Calculations on an O atom (neighbours Ga at 1.91 Å (which has 4 O), Ga at 1.93 Å (4 O), Ga at 2.00 Å (4 O); 2.1 Å from the defect) at an O vacancy (charge +2; the missing O was bonded to 3 Ga; nearest metals Ga at 1.9 Å, Ga at 2.8 Å, Ga at 2.9 Å, Ga at 3.1 Å and Ga at 3.6 Å) in amorphous GaZnO_x (Ga/Zn = 5/1) with r²SCAN with a full core hole (remark: such values missed their lab check; a learned potential made the glass; includes a lasting rearrangement of the glass) yield a shift of the onset of the O K-edge absorption (relative to the same atom without the defect) of 1.15 eV and a shift of the centroid of the O K-edge absorption (relative to the same atom without the defect) of -0.07 eV.
With r²SCAN with a full core hole, we obtain for an O atom (neighbours Zn at 1.96 Å (which has 4 O), Zn at 2.09 Å (4 O), Zn at 2.10 Å (4 O), In at 2.21 Å (5 O); 3.03 Å from the defect) at an O vacancy (charge +2; the missing O was bonded to 4 Zn; nearest metals Zn at 2.0 Å, Zn at 2.4 Å, Zn at 2.8 Å, Zn at 2.8 Å and Zn at 3.1 Å) in amorphous In-Zn oxide (In:Zn = 1:2) (remark: such values missed their lab check; a learned potential made the glass; includes a lasting rearrangement of the glass) a shift of the onset of the O K-edge absorption (relative to the same atom without the defect) of 0.31 eV and a shift of the centroid of the O K-edge absorption (relative to the same atom without the defect) of -0.17 eV.
With r²SCAN with a full core hole, we obtain for an O atom (neighbours Zn at 1.85 Å (which has 3 O), In at 2.03 Å (4 O), In at 2.22 Å (6 O); 3.19 Å from the defect) at an O vacancy (charge +2; the missing O was bonded to 2 In and 1 Zn; nearest metals Zn at 2.0 Å, In at 2.0 Å, In at 2.6 Å, Ga at 3.1 Å and Ga at 3.2 Å) in a-InGaZnO4 model prepared by cooling at 270 K/ps (remark: such values missed their lab check; a learned potential made the glass) a shift of the onset of the O K-edge absorption (relative to the same atom without the defect) of -0.09 eV and a shift of the centroid of the O K-edge absorption (relative to the same atom without the defect) of 0.41 eV.
With LAK with a full core hole on r²SCAN geometries, we obtain for the O atom (of those within 4 Å) whose 1s level changes most at an O vacancy (charge +2) in amorphous InGaZnO_x (In/Ga/Zn molar ratio 2/3/1) (remark: such values missed their lab check; a learned potential made the glass; some sites include a lasting rearrangement of the glass) a shift of the onset of the O K-edge absorption (relative to the same atom without the defect, highest of 36 sites) of 0.95 eV, a scatter (1σ) of the shift of the onset of the O K-edge absorption (over 36 sites) of 0.50 eV, a shift of the onset of the O K-edge absorption (relative to the same atom without the defect, mean over the 8 sites where it's bonded to 2 In and 1 Ga) of -0.28 eV, a shift of the onset of the O K-edge absorption (relative to the same atom without the defect, mean over the 5 sites where it's bonded to 2 In, 1 Ga and 1 Zn) of 0.13 eV, a shift of the onset of the O K-edge absorption (relative to the same atom without the defect, mean over the 7 sites where it's bonded to 1 In and 2 Ga) of 0.15 eV and a shift of the onset of the O K-edge absorption (relative to the same atom without the defect, mean over the 4 sites where it's bonded to 1 In, 2 Ga and 1 Zn) of 0.02 eV.